DFT results

Rb<sub>4</sub>CsF<sub>5</sub> (C2/m) / r2SCAN / calculated VBM–CBM gap: 6.3 eV
CsRbCd2P2 (P-3m1), neutral Cs-on-Rb antisite, 24-atom cell, from the pure elements / mBEEF (remark: doubtful: it includes the strain energy of another functional's geometry) / energy of formation: 0.2 eV
HfZrNbN3 (P-6m2), Ti substituting for Hf, 1 in 8 / r2SCAN (remark: doubtful) / substitution energy: 0.1 eV
MoNbHf<sub>2</sub>C<sub>4</sub> (R3m), (11-20) face, 4.8 Å thick layer / AM05 (remark: doubtful: it includes the strain energy of another functional's geometry) / surface energy γ: 3.5 J/m2
PtLaMg<sub>2</sub> (Cmcm) / r2SCAN / a: 4.314 Å / b-axis lattice constant: 10.47 Å / c lattice constant: 8.314 Å / calculated density: 6.769 g/cm³ / avg. NN distance r<sub>NN</sub>: 2.843 Å / closest atom–atom distance: 2.793 Å
IrAu2Zn5 (C2/m), neutral Ir-on-Zn antisite (next to 4 Au, 2 Ir and 6 Zn), 32-atom cell, from the pure elements / HSE06 (remark: doubtful: it includes the strain energy of another functional's geometry) / energy of formation: 0.8 eV
MnCaBaTe<sub>3</sub> (Cmcm), neutral antisite Ca on the Ba sublattice, 36 atoms per supercell, pure elements as reference / r2SCAN (remark: not the ground state) / energy of formation: 1.1 eV
Pb<sub>3</sub>Sr<sub>5</sub>F (Fmmm), As atom occupying a Pb lattice site (9-fold site), substitution level 1/12 / HSE06 / electronic DOS in a window of about ±0.4 eV centered on the Fermi energy: 0.432 states/eV per atom
Ga<sub>2</sub>InBaGe (C2), (100) face, 4.8 Å thick layer / mBEEF (remark: doubtful: it includes the strain energy of another functional's geometry) / surface energy γ: 0.5 J/m2
wadsleyite (Mg<sub>2</sub>SiO<sub>4</sub>), Ag atom occupying a Si lattice site, substitution level 1/8 / r2SCAN / substitution energy: 12.0 eV
SmNbO4 (C2/c) / PBEsol / V/N: 13 A^3/atom
Fe<sub>2</sub>La<sub>2</sub>GeSi (P4mm), neutral antisite Fe on the Ge sublattice, 24 atoms per supercell, pure elements as reference / SOGGA (remark: doubtful: it includes the strain energy of another functional's geometry) / energy of formation: 4.9 eV
Au2SnBi2 (P21/m) / MACE-MPA-0 (machine-learned potential) / E<sub>form</sub>: -0.1 eV per atom
Sn<sub>5</sub>Pd<sub>2</sub>La<sub>4</sub> (C2/m), (110) face, 12.9 Å thick layer / vdW-DF-C09 (remark: doubtful: it includes the strain energy of another functional's geometry) / surface energy γ: 1.4 J/m2
Ni<sub>3</sub>PtFe<sub>3</sub>Mn (P4mm), (110) face, 3.7 Å thick layer / r2SCAN / surface energy γ: 2.2 J/m2
NbSc<sub>3</sub>O (R-3m), Bi atom occupying a Nb lattice site, substitution level 1/7 / r²SCAN+D3(BJ)-ATM / electronic DOS in a window of about ±0.4 eV centered on the Fermi energy: 0.811 states/eV per atom